DFT results

[r²SCAN] HgCdSi2As4 [P222_1]: net moment = 0.00 μB/atom